Compound  Case  Functional  Remark  Unrelaxed (vertical) level for charge -1→-2, measured up from the VBM of monoclinic HfO$_{2}$ [eV]  Energy gained by relaxing the defect in charge state -2 from the geometry of charge state -1 [eV]  Unrelaxed (vertical) level for charge -2→-1, measured up from the VBM of monoclinic HfO$_{2}$ [eV]  Energy gained by relaxing the defect in charge state -1 from the geometry of charge state -2 [eV]  ΔQ (-1/-2) [amu^½ Å]
O vacancy near the interface between monoclinic HfO$_{2}$(001) and amorphous SiO$_{2}$, HfO$_{2}$ on top  3.5 Å into the monoclinic HfO2 from interface 2, at a site bonded to 3 Hf  HSE06 hybrid DFT  one site in one model; this method missed its lab check  6.07  0.63  4.66  0.78  3.3